Calculated properties

Within r2SCAN+D3(BJ)-ATM, Ti₃VC₂N₂ in Cm is found to have a theoretical bandgap energy of 0.00 eV.
Within DFT (LDA), the (100) surface of LaPdNiSb2 in P4/nmm (6.8 Å film) is found to have a theoretical bandgap energy of 0.00 eV.
the Sc₃C(112̄0) surface in R3̄m (thickness t = 9.8 Å) was studied in DFT-HSE06, where its theoretical bandgap energy equals 0.00 eV.
Ti₃RhCo₂Ir₆ in P2/m was studied in HSE12s, where its theoretical bandgap energy equals 0.00 eV.
Within DD-r2SCANH, ordered ZnSe₀.₂₅Te₀.₇₅ in Cm is found to have a theoretical bandgap energy of 2.00 eV.
The (110) surface of Au4Si in I-42m (15.9 Å film) was studied in MS0, where its theoretical bandgap energy equals 0.00 eV.
Within DFT-HSE06, the Ca₂LaSbO₆(001) surface in P2₁/c (thickness t = 16.5 Å) (remark: doubtful: the cells may differ in a second way, such as a distortion that only some of them made, so their differences needn't come from the stated change) is found to have a theoretical bandgap energy of 4.35 eV.
Within HSEsol, a sheet of ordered SnS₀.₅Se₁.₅ in R3̄m (1-layer-thick film) is found to have a theoretical bandgap energy of 1.46 eV.
The (010) surface of Sr2NiGe2 in C2/m (6.4 Å film) was studied in r2SCAN+SOC, where its theoretical bandgap energy equals 0.00 eV.
Within DFT-HSE06, the (010) surface of Mg5CdS6 in C2/m (11.1 Å film) is found to have a theoretical bandgap energy of 2.46 eV.
the CaCo₂P₂(100) surface in P4/nmm (thickness t = 15.4 Å) was studied in DFT-HSE06, where its theoretical bandgap energy equals 0.00 eV.
Within DFT-HSE06, a (110) film of ZrPd₂In (≈7 Å thick, In → Al substitution at the outermost In sites) is found to have a theoretical bandgap energy of 0.00 eV.